Computed values

## cubic BN (space group F-43m)
PET-OMAD-S (machine-learned potential) results
remark: doubtful: it includes the strain energy of another functional's geometry
structural energy difference relative to the P63/mmc form: -38.28 meV/atom